First-principles data

| compound | case | functional | remark | result |
|---|---|---|---|---|
| one Cl atom on free-standing single-layer 1H-WSe2 with an opposite-face Se divacancy of minimal separation | at its landing site | r2SCAN+rVV10 | - | harmonic wavenumber of the guest with the sheet held still (highest mode) 283 cm-1; harmonic wavenumber of the guest with the sheet held still (2nd highest mode) 275 cm-1; harmonic wavenumber of the guest with the sheet held still (3rd highest mode) 274 cm-1 |
| one Cl atom on freestanding h-BN monolayer with a V_B defect having its 3 rim sites occupied by substitutional O | at its landing site | r2SCAN+rVV10 | within the noise | harmonic wavenumber of the guest with the sheet held still (2nd highest mode) 56 cm-1; harmonic wavenumber of the guest with the sheet held still (3rd highest mode) 45 cm-1 |